crystal	space group	system	functional	remark	result
NiSi	Pnma	randomly placed Si atoms on Ni sites, 6.2 per 100 lattice sites, or 12% of the Ni sites	PBEsol	a cell changed shape, which a film might not allow	typical Ni–Ni NN distance 2.54 Å; typical nearest-neighbor distance from Ni to Si 2.28 Å; typical Si–Si NN distance 2.52 Å
Al3Ni	Pnma	random distribution of Ni on the Al sublattice, c = 6.2/100 per lattice site, or 8% relative to Al sites only	PBEsol	the lattice partly rebuilt itself on relaxing; a cell changed shape, which a film might not allow	typical Ni–Ni NN distance 2.61 Å; typical nearest-neighbor distance from Ni to Al 2.38 Å; typical Al–Al NN distance 2.68 Å